1. Ge(TeO3)2 (space group P21/c): r²SCAN nearest-neighbour Ge–O distance 1.88 Å, nearest-neighbour Te–O distance 1.88 Å
2. Ho4GaSbS9 (space group No. 41): r²SCAN nearest-neighbour Ga–S distance 2.27 Å, nearest-neighbour Sb–S distance 2.45 Å, nearest-neighbour Ho–S distance 2.67 Å
3. CuCoAs2O7 (space group No. 1): r²SCAN+U nearest-neighbour As–O distance 1.63 Å, nearest-neighbour Cu–O distance 1.96 Å, nearest-neighbour Co–O distance 1.99 Å
4. Sr2GdCu2RuO8 (space group P4/mbm): r²SCAN+U nearest-neighbour Cu–O distance 1.92 Å, nearest-neighbour Ru–O distance 1.93 Å, nearest-neighbour Gd–O distance 2.42 Å, nearest-neighbour Sr–O distance 2.69 Å
5. Zr5Ge3Si (space group No. 193): r²SCAN nearest-neighbour Zr–Si distance 2.64 Å, nearest-neighbour Zr–Ge distance 2.82 Å, shortest Zr–Zr distance 2.85 Å
6. NaCu6InO8 (sodium copper indium oxide) (space group No. 200): r²SCAN+U nearest-neighbour Cu–O distance 1.95 Å, nearest-neighbour In–O distance 2.31 Å, nearest-neighbour Na–O distance 2.47 Å
7. Sr5Si6 (space group Cmmm): r²SCAN shortest Si–Si distance 2.42 Å, nearest-neighbour Sr–Si distance 3.23 Å
8. La3Pt4As4 (lanthanum platinum arsenide) (space group No. 71): r²SCAN nearest-neighbour Pt–As distance 2.44 Å, nearest-neighbour La–Pt distance 3.20 Å
9. RbNa2AlF6 (rubidium sodium aluminum fluoride) (space group No. 14): r²SCAN nearest-neighbour Al–F distance 1.80 Å, nearest-neighbour Na–F distance 2.20 Å, nearest-neighbour Rb–F distance 2.76 Å
10. Nb2Co3Si (niobium cobalt silicide) (space group No. 194): r²SCAN nearest-neighbour Co–Si distance 2.35 Å, nearest-neighbour Nb–Co distance 2.70 Å
11. Li3La2NpSe6 (lithium lanthanum neptunium selenide) (space group No. 12): r²SCAN+rVV10 nearest-neighbour Li–Se distance 2.83 Å, nearest-neighbour Np–Se distance 2.93 Å, nearest-neighbour La–Se distance 2.99 Å
12. intermetallic Mg4PdCu3 (space group No. 123): r²SCAN nearest-neighbour Mg–Cu distance 2.71 Å, nearest-neighbour Mg–Pd distance 2.72 Å
13. NbS (space group Cm): r²SCAN nearest-neighbour Nb–S distance 2.44 Å
14. Ba2CuSb2 (barium copper antimonide) (space group No. 12): r²SCAN+rVV10 nearest-neighbour Cu–Sb distance 2.57 Å, nearest-neighbour Ba–Sb distance 3.50 Å
15. intermetallic V2RuIr5 (space group No. 38): r²SCAN nearest-neighbour V–Ru distance 2.65 Å, nearest-neighbour V–Ir distance 2.66 Å
16. Sr2MgNpS5 (strontium magnesium neptunium sulfide) (space group No. 36): r²SCAN nearest-neighbour Mg–S distance 2.38 Å, nearest-neighbour Np–S distance 2.68 Å, nearest-neighbour Sr–S distance 2.95 Å
17. intermetallic Y2CoZn (space group No. 11): r²SCAN nearest-neighbour Co–Zn distance 2.51 Å, nearest-neighbour Y–Co distance 2.90 Å
18. Hf2CuAg (space group P4mm): r²SCAN nearest-neighbour Cu–Ag distance 2.74 Å, nearest-neighbour Hf–Cu distance 2.78 Å, nearest-neighbour Hf–Ag distance 2.87 Å
19. TlIn2UTe4 (thallium indium uranium telluride) (space group No. 10): r²SCAN+rVV10 nearest-neighbour In–Te distance 3.02 Å, nearest-neighbour U–Te distance 3.10 Å, nearest-neighbour Tl–Te distance 3.40 Å
20. Cu3OF5 (space group P1): r²SCAN nearest-neighbour Cu–F distance 1.85 Å, nearest-neighbour Cu–O distance 1.85 Å
21. Na4AlCr3O8 (sodium aluminum chromium oxide) (space group No. 166): r²SCAN+U nearest-neighbour Al–O distance 1.95 Å, nearest-neighbour Cr–O distance 2.01 Å, nearest-neighbour Na–O distance 2.33 Å
22. In3(BF4)F2 (space group No. 63): r²SCAN+rVV10 nearest-neighbour B–F distance 1.39 Å, nearest-neighbour In–F distance 2.42 Å
23. Sr2Rh4GeBi3 (space group No. 115): r²SCAN nearest-neighbour Rh–Bi distance 2.62 Å, nearest-neighbour Rh–Ge distance 2.62 Å, nearest-neighbour Sr–Ge distance 3.49 Å
24. intermetallic TaFe2Ru (space group No. 216): r²SCAN shortest Fe–Fe distance 2.61 Å, nearest-neighbour Ta–Fe distance 2.61 Å, nearest-neighbour Ta–Ru distance 2.61 Å